{"formula": "Ta2O5", "sg": "#8", "case": "electrons", "xc": "HSE06 with spin–orbit coupling", "thermoelectric power (TEP) at 300 K with doping of 1e+18 per cubic centimetre [uV/K]": -644, "thermoelectric power (TEP) at 300 K with doping of 1e+19 per cubic centimetre [uV/K]": -447, "thermoelectric power (TEP) at 300 K with doping of 1e+20 per cubic centimetre [uV/K]": -258, "thermoelectric power (TEP) at 300 K with doping of 1e+21 per cubic centimetre [uV/K]": -103}
{"formula": "La3AgGeS7", "sg": "#173", "case": "holes", "xc": "HSE06 with spin–orbit coupling", "thermoelectric power (TEP) at 300 K with doping of 1e+18 per cubic centimetre [uV/K]": 553, "thermoelectric power (TEP) at 300 K with doping of 1e+19 per cubic centimetre [uV/K]": 358, "thermoelectric power (TEP) at 300 K with doping of 1e+20 per cubic centimetre [uV/K]": 189, "thermoelectric power (TEP) at 300 K with doping of 1e+21 per cubic centimetre [uV/K]": 62}
{"formula": "Au2O(SeO3)2", "sg": "#32", "case": "electrons", "xc": "r²SCAN with spin–orbit coupling", "thermoelectric power (TEP) at 300 K with doping of 1e+18 per cubic centimetre [uV/K]": -513, "thermoelectric power (TEP) at 300 K with doping of 1e+19 per cubic centimetre [uV/K]": -317, "thermoelectric power (TEP) at 300 K with doping of 1e+20 per cubic centimetre [uV/K]": -141, "thermoelectric power (TEP) at 300 K with doping of 1e+21 per cubic centimetre [uV/K]": -44}
{"formula": "Ba2LaTaO6", "sg": "#14", "case": "holes", "xc": "r²SCAN with spin–orbit coupling", "thermoelectric power (TEP) at 300 K with doping of 1e+18 per cubic centimetre [uV/K]": 753, "thermoelectric power (TEP) at 300 K with doping of 1e+19 per cubic centimetre [uV/K]": 555, "thermoelectric power (TEP) at 300 K with doping of 1e+20 per cubic centimetre [uV/K]": 358, "thermoelectric power (TEP) at 300 K with doping of 1e+21 per cubic centimetre [uV/K]": 168}
{"formula": "C2H3KN8O2", "sg": "P-1", "case": "holes", "xc": "r²SCAN with spin–orbit coupling", "remark": "The holes are so heavy that they may hop rather than move in bands, which the calculation assumes", "thermoelectric power (TEP) at 300 K with doping of 1e+18 per cubic centimetre [uV/K]": 696, "thermoelectric power (TEP) at 300 K with doping of 1e+19 per cubic centimetre [uV/K]": 498, "thermoelectric power (TEP) at 300 K with doping of 1e+20 per cubic centimetre [uV/K]": 300, "thermoelectric power (TEP) at 300 K with doping of 1e+21 per cubic centimetre [uV/K]": 100}
{"formula": "ZnIn2SeS3", "sg": "#10", "case": "holes", "xc": "r²SCAN with spin–orbit coupling", "thermoelectric power (TEP) at 300 K with doping of 1e+18 per cubic centimetre [uV/K]": 501, "thermoelectric power (TEP) at 300 K with doping of 1e+19 per cubic centimetre [uV/K]": 305, "thermoelectric power (TEP) at 300 K with doping of 1e+20 per cubic centimetre [uV/K]": 133, "thermoelectric power (TEP) at 300 K with doping of 1e+21 per cubic centimetre [uV/K]": 60}
{"formula": "K2CuTaSe4", "sg": "#70", "case": "electrons", "xc": "r²SCAN with spin–orbit coupling", "thermoelectric power (TEP) at 300 K with doping of 1e+18 per cubic centimetre [uV/K]": -662, "thermoelectric power (TEP) at 300 K with doping of 1e+19 per cubic centimetre [uV/K]": -464, "thermoelectric power (TEP) at 300 K with doping of 1e+20 per cubic centimetre [uV/K]": -268, "thermoelectric power (TEP) at 300 K with doping of 1e+21 per cubic centimetre [uV/K]": -90}
{"formula": "C18H6Mg3O12", "sg": "#148", "case": "holes", "xc": "r²SCAN with spin–orbit coupling", "remark": "The holes are so heavy that they may hop rather than move in bands, which the calculation assumes", "thermoelectric power (TEP) at 300 K with doping of 1e+18 per cubic centimetre [uV/K]": 762, "thermoelectric power (TEP) at 300 K with doping of 1e+19 per cubic centimetre [uV/K]": 563, "thermoelectric power (TEP) at 300 K with doping of 1e+20 per cubic centimetre [uV/K]": 365, "thermoelectric power (TEP) at 300 K with doping of 1e+21 per cubic centimetre [uV/K]": 171}